Crystal & Symmetry & System & Method & Remark & Result \\
\hline
delta-GaSe & P63mc & sheet, 1 layer & PET-OMAD-S+D3(BJ) (machine-learned potential) & - & ΔH$_f$ -0.43 eV per atom \\
monoclinic Ga$_2$TeSe & Cm & sheet, 3-layer-thick film & PBE+D3(BJ) & - & mean nearest-neighbor separation 2.520 angstrom; vertical distance between the top and bottom atoms 14.43 angstrom \\
rhombohedral InGaAsBi & R3m & (11$\bar{2}$0) surface plane, film 13.2 angstroms in thickness & r2SCAN & - & E$_{vac}$ − E$_{CBM}$ 4.07 eV \\
monoclinic SnSiS$_2$Se$_2$ & C2 & +3% biaxial strain in the (001) plane, {110} in the parent tetragonal cell & HSE06@PBE & - & calculated maximum bandgap in the neighbourhood of the Fermi energy 2.594 eV; calculated E$_{gap}$ (HOMO-LUMO) 2.594 eV \\
hexagonal LuGaO$_3$ (lutetium gallium oxide) & P6$_3$/mmc & - & MS2 & - & calculated bandgap energy 2.55 eV \\
Ag2CuIn & P3m1 & (11-20) surface, 6.0 Å film & PET-OMAD-S (machine-learned potential) & - & E$_{surf}$ 0.79 J/m2 \\
Mg2GeSiN4 & Pc & - & MACE-MPA-0 (machine-learned potential) & - & V/N 11.5 Å3/atom \\
Ru2Al3 & I4/mmm & (001) surface, 14.2 Å film & LDA & doubtful & D(E) averaged from about 0.2 eV below to about 0.2 eV above E$_F$ 0.205 states/eV per atom \\
thortveitite-type indium germanate & - & - & LDA & doubtful & avg. distance from Ge to its 4 NNs 1.748 angstrom \\
rhombohedral BiGeSbTe4 & #160 & isolated sheet, 2-layer & rev-vdW-DF2 & doubtful & WF 4.48 eV \\
HfTiSnSiO8 & I-4m2 & - & SevenNet-0+D3(BJ) (machine-learned potential) & - & ΔH$_f$ -2.66 eV per atom \\
rhombohedral Sn$_4$S$_4$SeTe$_3$ & R3m & neutral Sn$_{\mathrm{Te}}$, 24 atoms/cell & LDA & - & D(E) averaged from about 0.4 eV below to about 0.4 eV above E$_F$ 0.358 states/eV per atom \\